First-principles data

1. Co (Fm-3m), in tension along [100], other stresses relaxed: GGA-PBEsol (remark: past the first instability in PBEsol) ΔV/V_0 at 15% tensile strain 6.4 %, ΔV/V_0 at 17.5% tensile strain 7.9 %, ΔV/V_0 at 20% tensile strain 9.5 %, ΔV/V_0 at 22.5% tensile strain 10.9 %, ΔV/V_0 at 25% tensile strain 12.3 %, ΔV/V_0 at 27.5% tensile strain 13.8 %
2. Rh (Fm-3m), in tension along [221], other stresses relaxed: r²SCAN (remark: past the first instability in r2SCAN) ΔV/V_0 at 8.8% tensile strain 4.3 %, ΔV/V_0 at 10% tensile strain 4.7 %, ΔV/V_0 at 11.2% tensile strain 5.0 %, ΔV/V_0 at 12.5% tensile strain 5.0 %
3. cubic Y₂O₃ (Ia-3, cubic), bixbyite, sheared along [100] on (011) planes, other stresses held at zero: r²SCAN ΔV/V_0 at shear strain γ = 21% -0.3 %, ΔV/V_0 at shear strain γ = 22.8% -0.5 %, ΔV/V_0 at shear strain γ = 24.5% -1.0 %
4. Ru (P6₃/mmc, hexagonal), ordered alloy with molybdenum at a site fraction x = 1/16 on the ruthenium sublattice, neutral Ru₁₅Mo supercell, space group P-6m2, uniaxial tension along [0001], all other stress components relaxed: r²SCAN ΔV/V_0 at 1% tensile strain 0.5 %, ΔV/V_0 at 2.5% tensile strain 1.4 %, ΔV/V_0 at 5% tensile strain 2.9 %, ΔV/V_0 at 7.5% tensile strain 4.6 %, ΔV/V_0 at 8.8% tensile strain 5.4 %, ΔV/V_0 at 10% tensile strain 6.3 %